First-principles data

We ran DFT-HSE06 on the (Y(Al) + O(i)) complex in sapphire (Al2O3) (charge +1, spin 1/2, about C1 symmetry, nucleus: O with 1 O at 1.32 Å, 1 Al at 1.79 Å and 1 Y at 2.45 Å, part of the defect and with the most spin) and found that its net p spin on the atom (in its PAW sphere) is 0.444 electrons.
When the (Mg(B) + V(N)) complex in cubic BN [F-43m, No. 216] (charge -1, spin 1/2, about Cs symmetry, nucleus: N with 4 B at 1.55 to 1.57 Å, 3.85 Å from the atom with the most spin, mean of 2 alike) is calculated with DFT-HSE06, the net p spin on the atom (in its PAW sphere) is 0.004 electrons.
We ran DFT-HSE06 on the (Si(Hf) + Ti(Hf)) complex in o-HfO2 [Pca21, No. 29] (charge +1, spin 1/2, about C1 symmetry, nucleus: O with 1 Si at 1.86 Å and 2 Hf at 2.08 to 2.21 Å, 2.27 Å from the atom with the most spin) (remark: a lower, rearranged state exists; the electron may be partly the host's own) and found that its net p spin on the atom (in its PAW sphere) is 0.185 electrons.
We ran DFT-HSE06 on the (Si(Ga) + N(i)) complex in hexagonal GaN (charge +1, spin 1/2, about Cs symmetry, nucleus: N with 4 Ga at 1.92 to 1.95 Å, 2.85 Å from the atom with the most spin, mean of 2 alike) and found that its net p spin on the atom (in its PAW sphere) is 0.015 electrons.
When the (B(Si) + V(O)) complex in zircon-type HfSiO4 (charge 0, spin 1/2, about Cs symmetry, nucleus: O with 1 Si at 1.63 Å and 2 Hf at 2.10 to 2.26 Å, 2.1 Å from the atom with the most spin) is calculated with DFT-HSE06, the net p spin on the atom (in its PAW sphere) is 0.005 electrons.
We ran DFT-HSE06 on the (Al(Si) + Ga(Si)) complex in α-quartz SiO2 (charge -1, spin 1/2, about C1 symmetry, nucleus: O with 1 Si at 1.58 Å and 1 Al at 1.71 Å, 2.71 Å from the atom with the most spin) and found that its net p spin on the atom (in its PAW sphere) is 0.031 electrons.
When Hg on Ge's site in rutile GeO2 [P42/mnm] (charge 0, spin 1, about D2h symmetry, nucleus: O with 3 Ge at 1.87 to 1.89 Å, 4.37 Å from the atom with the most spin, mean of 2 alike) is calculated with DFT-HSE06, the net p spin on the atom (in its PAW sphere) is 0.024 electrons.
We ran DFT-HSE06 on the (Mg(Zr) + V(O)) complex in monoclinic ZrO2 (charge -1, spin 1/2, on the O site with 3 Zr at a mean 2.09 Å, about C1 symmetry, nucleus: O with 4 Zr at 2.16 to 2.28 Å, 2.23 Å from the atom with the most spin) and found that its net p spin on the atom (in its PAW sphere) is 0.005 electrons.
We ran DFT-HSE06 on F on O's site next to N on O's site in rutile SnO2 [P42/mnm] (charge +1, spin 1/2, about C2v symmetry, nucleus: N with 3 Sn at 2.09 to 2.15 Å, part of the defect and with the most spin) and found that its net p spin on the atom (in its PAW sphere) is 0.593 electrons.
We ran DFT-HSE06 on the (Sc(Hf) + Sr(Hf)) complex in ZrHfO4 [Pc, No. 7] (polar orthorhombic phase, Hf and Zr in alternate (001) planes, charge 0, spin 1/2, about C1 symmetry, nucleus: O with 1 O at 2.08 Å, 2 Zr at 2.19 to 2.32 Å and 2 Hf at 2.20 to 2.25 Å, 2.08 Å from the atom with the most spin) (remark: a lower, rearranged state exists) and found that its net p spin on the atom (in its PAW sphere) is 0.298 electrons.
When the (F(O) + O(N)) complex in orthorhombic Si2N2O [Cmc21, No. 36] (charge +1, spin 1/2, about C1 symmetry, nucleus: N with 3 Si at 1.70 to 1.74 Å, 3.16 Å from the atom with the most spin) is calculated with DFT-HSE06 (remark: this charge is never the stable one), the net p spin on the atom (in its PAW sphere) is 0.003 electrons.
We ran DFT-HSE06 on the (Ge(Al) + Si(Al)) complex in wurtzite AlN (charge +1, spin 1/2, about Cs symmetry, nucleus: N with 3 Al at 1.90 to 1.91 Å and 1 Ge at 1.93 Å, 1.93 Å from the atom with the most spin, mean of 2 alike) (remark: this charge is never the stable one) and found that its net p spin on the atom (in its PAW sphere) is 0.032 electrons.